Simulation summary

Q: What does LDA give for SrCu₂SiTe₄ (space group I222)?
A: The volume is 26.3 Å³ per atom.

Q: What does PBEsol give for the Ta-Pt-Al compound Ta<sub>6</sub>PtAl<sub>2</sub> (space group P-62m)?
A: The volume is 17.2 Å³ per atom.

Q: What does r²SCAN give for Pb<sub>4</sub>S<sub>2</sub>SeTe (space group P3m1)?
A: The volume is 37.2 Å³ per atom.

Task: estimate the HSE06 result for CuInSn (space group F-43m).
Answer: volume 21.6 Å³ per atom

Q: What does r²SCAN+rVV10 give for CH<sub>6</sub>F<sub>6</sub>N<sub>3</sub>As (space group R-3m) (at 1.5 GPa)?
A: The volume is 8.7 Å³ per atom.

Task: estimate the PBEsol result for the Al-W-Mo compound AlW<sub>4</sub>Mo<sub>5</sub> (space group P4/mmm).
Answer: volume 15.4 Å³ per atom

Q: What does SevenNet-0 (machine-learned potential) give for O<sub>8</sub>Si<sub>2</sub>SnZr (space group I-4) (-3% biaxial strain in the (001) plane)?
A: The volume is 9.9 Å³ per atom.

Task: estimate the PBEsol result for Ta2TiWCo8 (space group P-4m2).
Answer: volume 12.0 Å³ per atom

Task: estimate the PET-MAD-S 1.6 (machine-learned potential) result for potassium gold cadmium sulfide (KAuCdS<sub>2</sub>) (space group P2/c).
Answer: volume 26.2 Å³ per atom

Q: What does r²SCAN give for Ca<sub>3</sub>Cl<sub>2</sub>Cu<sub>2</sub>O<sub>4</sub> (space group I4/mmm) (-1% biaxial strain in the (100) plane)?
A: The volume is 14.2 Å³ per atom.

Task: estimate the r²SCAN result for C<sub>4</sub>NNb<sub>5</sub> (space group R-3m) (at 2.5 GPa).
Answer: volume 11.1 Å³ per atom

Task: estimate the r²SCAN+SOC result for silver aluminum hydride (Ag<sub>2</sub>AlH<sub>5</sub>) (space group P4/mmm).
Answer: volume 10.8 Å³ per atom

Q: What does PBEsol give for the Mg-Zn-Sn compound MgZnSn (space group P6<sub>3</sub>/mmc)?
A: The volume is 20.2 Å³ per atom.

Q: What does r²SCAN give for MgSnF6 (space group R-3)?
A: The volume is 13.2 Å³ per atom.

Q: What does N12 give for Ba<sub>2</sub>GeO<sub>6</sub>Zr (space group P4/mmm) (P4/mmm order with 67% unlike pairs)?
A: The volume is 13.1 Å³ per atom.

Q: What does r²SCAN give for Pb2ZrSnO6 (space group Pm) (+0.75% biaxial strain in the (001) plane)?
A: The volume is 14.4 Å³ per atom.